PBEsol gives Hf2Al [Cmcm] an enthalpy of formation of -0.25 eV/atom.

MACE-MPA-0 (machine-learned potential) predicts that Pd₃Sn [Pmmn] has an enthalpy of formation of -0.49 eV/atom.

SOGGA gives ordered NbSe₀.₅S₀.₅ [Pmm2] (1 + 1 superlattice) an enthalpy of formation of -0.92 eV/atom.

LDA predicts that NbVFe [Pmmn] (2 + 2 superlattice) has an enthalpy of formation of -0.11 eV/atom.

r2SCAN predicts that CoPt₂Al₂ [Imm2] has an enthalpy of formation of -0.50 eV/atom.

MS-PBEl gives YNi2In [Pmma] (remark: doubtful: it includes the strain energy of another functional's geometry) an enthalpy of formation of -0.47 eV/atom.

vdW-DF3-opt2 predicts that SrY₂S₄ [P2/m] (remark: doubtful: it includes the strain energy of another functional's geometry) has an enthalpy of formation of -2.30 eV/atom.

r2SCAN-L gives Ti₄SnSb [P-6m2] (1 + 1 superlattice) (remark: doubtful: it includes the strain energy of another functional's geometry) an enthalpy of formation of -0.33 eV/atom.

r2SCAN predicts that Ag₂PbSe₃ [Cmc2₁] has an enthalpy of formation of -0.18 eV/atom.

OFR2 predicts that UCo₂Ni₂Sn [Imm2] (1 + 1 superlattice) has an enthalpy of formation of -0.14 eV/atom.

LAK predicts that K2FeRuO6 [Fm-3m] (1 + 1 superlattice) (remark: doubtful: it includes the strain energy of another functional's geometry) has an enthalpy of formation of -1.47 eV/atom.

rev-vdW-DF2 predicts that GePoS [P2₁/m] has an enthalpy of formation of -0.08 eV/atom.

HSE06 gives VZnAlGa [I-4m2] (1 + 1 superlattice) (remark: doubtful: it includes the strain energy of another functional's geometry) an enthalpy of formation of -0.18 eV/atom.

HSE06 gives TiZnGa [P6₃/mmc] an enthalpy of formation of -0.35 eV/atom.

SevenNet-l3i5 (machine-learned potential) gives Ti2Co3Ir3 [R-3m] (1 + 1 superlattice) an enthalpy of formation of -0.49 eV/atom.

r2SCAN+rVV10 gives MnSnNi6 [P4/mmm] (2 + 2 superlattice) an enthalpy of formation of -0.17 eV/atom.

PET-OMat-S (machine-learned potential) gives SrLiIn₂Sn [I4mm] an enthalpy of formation of -0.40 eV/atom.

Experiment gives LaAlO3 (perovskite, R-3c) a formation enthalpy of -1801.6 kJ/mol (298 K). MS2 gives cubic perovskite LaAlO₃ (remark: doubtful: it includes the strain energy of another functional's geometry) an enthalpy of formation of -3.39 eV/atom.

PET-MAD-S 1.6 (machine-learned potential) predicts that ZnSnGePBi [P1] has an enthalpy of formation of 0.10 eV/atom.

HSE06 gives FrKAu₂Te₂ [P-3m1] an enthalpy of formation of -0.72 eV/atom.

LDA predicts that Ir₃SiGe [P2/m] (1 + 1 superlattice) (remark: doubtful: it includes the strain energy of another functional's geometry) has an enthalpy of formation of -0.38 eV/atom.

r2SCAN gives Y₃PSbAs [Pmmn] (2 + 2 superlattice) an enthalpy of formation of -1.67 eV/atom.

PET-OMat-S (machine-learned potential) predicts that Zn₂CrWN₄ [P3m1] (1 + 1 superlattice) has an enthalpy of formation of -0.24 eV/atom.

SevenNet-0 (machine-learned potential) predicts that CaMgPN₃ [Cm] (1 + 1 superlattice) has an enthalpy of formation of -1.00 eV/atom.